2H-WS2 (P63/mmc) with P on 1.56% of the S sites (5.7×10²⁰ cm⁻³) (bulk layered crystal, periodic array of neutral dopants, at the undoped r2SCAN+rVV10 lattice, no spin-orbit coupling) was studied in r2SCAN on r2SCAN+rVV10 geometries (remark: the same calculation in HSE06 missed its lab check), where its calculated change in E_g on adding as many holes to the undoped host in jellium equals 0.007 eV, its Drude effective mass of the pure host with as many valence-band holes on a homogeneous negative background equals 0.767 m_e and its unscreened ħω_p (undoped host, same hole concentration in jellium) equals 1.02 eV.
2H-MoTe2 (P63/mmc) with a substitutional As_Te density of 5.4×10²⁰ cm⁻³ (2.08% of the Te sublattice) (non-SOC calculation, bulk layered phase, ordered array of charge-neutral dopants, undoped lattice constants from r2SCAN+rVV10) was studied in TASK on r2SCAN+rVV10 geometries (remark: the same calculation in HSE06 missed its lab check), where its calculated change in E_g on adding as many holes to the undoped host in jellium equals 0.003 eV.
Within r2SCAN, F-43m InAs with [S_As] = 1.1×10²¹ cm⁻³ (6.25% of As sites) (ordered doping with neutral centers, lattice parameters constrained to undoped r2SCAN+rVV10 values, excluding spin-orbit coupling) (remark: the same calculation in HSE06 missed its lab check) is found to have a calculated shift in band-gap energy when the undoped host is given as many electrons, balanced by a uniform positive background charge of -0.015 eV.
Within LAK on r2SCAN geometries, P-4m2 Si3Ge with 2.5×10²⁰ As atoms/cm³ occupying 2.08% of the Ge positions (ordered alloy, periodic dopants in charge state q = 0, undoped lattice parameters from r2SCAN, w/o SOC) (remark: the same calculation in HSE06 missed its lab check) is found to have a calculated shift in band-gap energy when the undoped host is given as many electrons, balanced by a uniform positive background charge of 0.002 eV.
Within LAK on r2SCAN geometries, ZnO (P63mc) with Hf on 6.25% of the Zn sites (2.6×10²¹ cm⁻³) (periodic array of neutral dopants, at the undoped r2SCAN lattice, no spin-orbit coupling) (remark: the same calculation in HSE06 missed its lab check) is found to have a calculated shift in band-gap energy when the undoped host is given as many electrons, balanced by a uniform positive background charge of -0.065 eV, an upward shift of the absorption onset energy (pristine host, same electron density, uniform neutralising background) of 2.681 eV, an optical effective mass of the undoped host with the same number of electrons added in a jellium background of 0.695 m_e and an unscreened plasma frequency of the undoped host with the same number of electrons in a jellium background of 3.24 eV.
InGaZnO4 (R3m) with Ti on 11.1% of the Ga sites (1.4×10²¹ cm⁻³) (crystal with Ga and Zn in separate layers, periodic array of neutral dopants, at the undoped r2SCAN lattice, no spin-orbit coupling) was studied in r2SCAN (remark: the same calculation in HSE06 missed its lab check), where its calculated shift in band-gap energy when the undoped host is given as many electrons, balanced by a uniform positive background charge equals -0.002 eV, its upward shift of the absorption onset energy (pristine host, same electron density, uniform neutralising background) equals 1.355 eV, its optical effective mass of the undoped host with the same number of electrons added in a jellium background equals 0.465 m_e and its unscreened plasma frequency of the undoped host with the same number of electrons in a jellium background equals 2.01 eV.
Within TASK on r2SCAN geometries, InGaZnO4 (R3m) with H on 1.56% of the O sites (7.7×10²⁰ cm⁻³) (crystal with Ga and Zn in separate layers, periodic array of neutral dopants, site beside 1 Ga and 3 Zn, at the undoped r2SCAN lattice, no spin-orbit coupling) (remark: the same calculation in HSE06 missed its lab check) is found to have a calculated shift in band-gap energy when the undoped host is given as many electrons, balanced by a uniform positive background charge of -0.023 eV, an upward shift of the absorption onset energy (pristine host, same electron density, uniform neutralising background) of 0.906 eV, an optical effective mass of the undoped host with the same number of electrons added in a jellium background of 0.399 m_e and an unscreened plasma frequency of the undoped host with the same number of electrons in a jellium background of 1.63 eV.
Within r2SCAN, GaN:Mg (P63mc, [Mg] = 2.7×10²¹ cm⁻³, 6.25% of Ga sites) (periodically repeated neutral dopants, lattice constants fixed at the undoped r2SCAN values, no SOC) (remark: the same calculation in HSE06 missed its lab check) is found to have a calculated change in E_g on adding as many holes to the undoped host in jellium of 0.066 eV, a blue shift of the absorption edge of the undoped host at the same hole concentration in jellium of 0.554 eV, a Drude effective mass of the pure host with as many valence-band holes on a homogeneous negative background of 1.45 m_e and an unscreened ħω_p (undoped host, same hole concentration in jellium) of 1.61 eV.
Bi-substituted 3C-SiC (F-43m, 0.926% of the C sublattice, dopant concentration 4.5×10²⁰ cm⁻³) (periodically repeated neutral dopants, lattice constants fixed at the undoped r2SCAN values, no SOC) was studied in LAK on r2SCAN geometries (remark: the same calculation in HSE06 missed its lab check), where its calculated shift in band-gap energy when the undoped host is given as many electrons, balanced by a uniform positive background charge equals -0.015 eV, its optical effective mass of the undoped host with the same number of electrons added in a jellium background equals 0.336 m_e and its unscreened plasma frequency of the undoped host with the same number of electrons in a jellium background equals 1.36 eV.
c-Ge (Fd-3m) at a substitutional Te doping level of 8.1×10²⁰ cm⁻³ (atomic fraction 1.85%) (periodic dopants in charge state q = 0, undoped lattice parameters from r2SCAN, w/o SOC, CB edge taken as E_c(L)) was studied in LAK on r2SCAN geometries (remark: the same calculation in HSE06 missed its lab check), where its calculated shift in band-gap energy when the undoped host is given as many electrons, balanced by a uniform positive background charge equals -0.015 eV.
Within LAK on r2SCAN geometries, F-43m InAs with [Si_As] = 1.1×10²¹ cm⁻³ (6.25% of As sites) (ordered doping with neutral centers, lattice parameters constrained to undoped r2SCAN+rVV10 values, excluding spin-orbit coupling) (remark: the same calculation in HSE06 missed its lab check) is found to have a calculated change in E_g on adding as many holes to the undoped host in jellium of 0.009 eV, a blue shift of the absorption edge of the undoped host at the same hole concentration in jellium of 0.541 eV, a Drude effective mass of the pure host with as many valence-band holes on a homogeneous negative background of 0.521 m_e and an unscreened ħω_p (undoped host, same hole concentration in jellium) of 1.72 eV.
Within LAK on r2SCAN geometries, Cd-substituted GaN (P63mc, Ga-site dopant fraction 2.08%, dopant density 9.2×10²⁰ cm⁻³) (periodically repeated neutral dopants, lattice constants fixed at the undoped r2SCAN values, no SOC) (remark: the same calculation in HSE06 missed its lab check) is found to have a calculated change in E_g on adding as many holes to the undoped host in jellium of 0.020 eV, a blue shift of the absorption edge of the undoped host at the same hole concentration in jellium of 0.247 eV, a Drude effective mass of the pure host with as many valence-band holes on a homogeneous negative background of 1.47 m_e and an unscreened ħω_p (undoped host, same hole concentration in jellium) of 0.925 eV.
Si3Ge in the P-4m2 structure with 12.5% B occupancy of the Ge sublattice (1.5×10²¹ cm⁻³) (ordered alloy, periodic dopants in charge state q = 0, undoped lattice parameters from r2SCAN, w/o SOC) was studied in LAK on r2SCAN geometries (remark: the same calculation in HSE06 missed its lab check), where its calculated change in E_g on adding as many holes to the undoped host in jellium equals 0.030 eV, its Drude effective mass of the pure host with as many valence-band holes on a homogeneous negative background equals 0.391 m_e and its unscreened ħω_p (undoped host, same hole concentration in jellium) equals 2.31 eV.
Within HSE06 on r2SCAN geometries, 3C-SiC (F-43m) with Sb on 3.7% of the Si sites (1.8×10²¹ cm⁻³) (periodic array of neutral dopants, at the undoped r2SCAN lattice, no spin-orbit coupling) (remark: this method missed its lab check) is found to have a calculated shift in band-gap energy when the undoped host is given as many electrons, balanced by a uniform positive background charge of -0.076 eV, an optical effective mass of the undoped host with the same number of electrons added in a jellium background of 0.363 m_e and an unscreened plasma frequency of the undoped host with the same number of electrons in a jellium background of 2.61 eV.
InGaZnO4 in the R3m structure with 11.1% Si occupancy of the In positions (dopant density 1.4×10²¹ cm⁻³) (Ga and Zn ordered into separate layers, periodic impurities in the neutral charge state, lattice vectors from r2SCAN before doping, SOC off) was studied in LAK on r2SCAN geometries (remark: the same calculation in HSE06 missed its lab check), where its calculated shift in band-gap energy when the undoped host is given as many electrons, balanced by a uniform positive background charge equals 0.017 eV, its upward shift of the absorption onset energy (pristine host, same electron density, uniform neutralising background) equals 1.343 eV, its optical effective mass of the undoped host with the same number of electrons added in a jellium background equals 0.465 m_e and its unscreened plasma frequency of the undoped host with the same number of electrons in a jellium background equals 2.01 eV.
β-Ga2O3 (C2/m) with Ta on 1.67% of the Ga sites (6.3×10²⁰ cm⁻³) (periodic array of neutral dopants, site beside 6 O, at the undoped r2SCAN lattice, no spin-orbit coupling) was studied in LAK on r2SCAN geometries (remark: the same calculation in HSE06 missed its lab check), where its calculated shift in band-gap energy when the undoped host is given as many electrons, balanced by a uniform positive background charge equals -0.003 eV, its upward shift of the absorption onset energy (pristine host, same electron density, uniform neutralising background) equals 0.826 eV, its optical effective mass of the undoped host with the same number of electrons added in a jellium background equals 0.393 m_e and its unscreened plasma frequency of the undoped host with the same number of electrons in a jellium background equals 1.49 eV.
Al-substituted 3C-SiC (F-43m, 0.926% of the Si sublattice, dopant concentration 4.5×10²⁰ cm⁻³) (periodically repeated neutral dopants, lattice constants fixed at the undoped r2SCAN values, no SOC) was studied in r2SCAN (remark: the same calculation in HSE06 missed its lab check), where its calculated change in E_g on adding as many holes to the undoped host in jellium equals 0.011 eV, its Drude effective mass of the pure host with as many valence-band holes on a homogeneous negative background equals 0.683 m_e and its unscreened ħω_p (undoped host, same hole concentration in jellium) equals 0.951 eV.
Within LAK on r2SCAN geometries, P-4m2 Si3Ge containing P_Ge substitutional defects at 3.8×10²⁰ cm⁻³ (3.12% of all Ge sites) (ordered alloy, periodic dopants in charge state q = 0, undoped lattice parameters from r2SCAN, w/o SOC) (remark: the same calculation in HSE06 missed its lab check) is found to have a calculated shift in band-gap energy when the undoped host is given as many electrons, balanced by a uniform positive background charge of 0.003 eV.
Within LAK on r2SCAN geometries, Br-doped β-Ga2O3 (C2/m, 5.56% of O sites substituted, 3.2×10²¹ cm⁻³) (periodic array of neutral dopants, site beside 3 Ga (1 of them tetrahedral), at the undoped r2SCAN lattice, no spin-orbit coupling) (remark: the same calculation in HSE06 missed its lab check; forms that distort the whole host were lower) is found to have a calculated shift in band-gap energy when the undoped host is given as many electrons, balanced by a uniform positive background charge of -0.023 eV, an upward shift of the absorption onset energy (pristine host, same electron density, uniform neutralising background) of 1.880 eV, an optical effective mass of the undoped host with the same number of electrons added in a jellium background of 0.585 m_e and an unscreened plasma frequency of the undoped host with the same number of electrons in a jellium background of 2.73 eV.
SiGe:P (F-43m, N_P = 2.2×10²⁰ cm⁻³, 0.926% of Si sites) (ordered alloy, periodic dopants in charge state q = 0, undoped lattice parameters from r2SCAN, w/o SOC) was studied in LAK on r2SCAN geometries (remark: the same calculation in HSE06 missed its lab check), where its calculated shift in band-gap energy when the undoped host is given as many electrons, balanced by a uniform positive background charge equals -0.001 eV, its optical effective mass of the undoped host with the same number of electrons added in a jellium background equals 0.319 m_e and its unscreened plasma frequency of the undoped host with the same number of electrons in a jellium background equals 0.968 eV.
Within r2SCAN, c-Si (Fd-3m) at a substitutional Ga doping level of 9.2×10²⁰ cm⁻³ (atomic fraction 1.85%) (periodically repeated neutral dopants, lattice constants fixed at the undoped r2SCAN values, no SOC) (remark: the same calculation in HSE06 missed its lab check) is found to have a calculated change in E_g on adding as many holes to the undoped host in jellium of 0.019 eV, a Drude effective mass of the pure host with as many valence-band holes on a homogeneous negative background of 0.373 m_e and an unscreened ħω_p (undoped host, same hole concentration in jellium) of 1.84 eV.
Within r2SCAN, SiGe:Sb (F-43m, N_Sb = 3.7×10²⁰ cm⁻³, 1.56% of Ge sites) (ordered alloy, periodic dopants in charge state q = 0, undoped lattice parameters from r2SCAN, w/o SOC) (remark: the same calculation in HSE06 missed its lab check) is found to have a calculated shift in band-gap energy when the undoped host is given as many electrons, balanced by a uniform positive background charge of -0.004 eV, an optical effective mass of the undoped host with the same number of electrons added in a jellium background of 0.333 m_e and an unscreened plasma frequency of the undoped host with the same number of electrons in a jellium background of 1.23 eV.
Within r2SCAN, ZnO:H (P63mc, [H] = 2.6×10²¹ cm⁻³, 6.25% of O sites) (ordered neutral dopants, r2SCAN lattice parameters of the pristine host, site symmetry 3m, spin-orbit coupling neglected) (remark: the same calculation in HSE06 missed its lab check; another form is close in energy, and other methods may prefer it) is found to have a calculated shift in band-gap energy when the undoped host is given as many electrons, balanced by a uniform positive background charge of -0.057 eV, an upward shift of the absorption onset energy (pristine host, same electron density, uniform neutralising background) of 1.958 eV, an optical effective mass of the undoped host with the same number of electrons added in a jellium background of 0.583 m_e and an unscreened plasma frequency of the undoped host with the same number of electrons in a jellium background of 2.50 eV.
Within LAK on r2SCAN geometries, cubic SiC (3C, F-43m) with 3.12% of the carbon atoms replaced by arsenic (1.5×10²¹ cm⁻³) (periodically repeated neutral dopants, lattice constants fixed at the undoped r2SCAN values, no SOC) (remark: the same calculation in HSE06 missed its lab check) is found to have a calculated shift in band-gap energy when the undoped host is given as many electrons, balanced by a uniform positive background charge of -0.051 eV, an optical effective mass of the undoped host with the same number of electrons added in a jellium background of 0.377 m_e and an unscreened plasma frequency of the undoped host with the same number of electrons in a jellium background of 2.35 eV.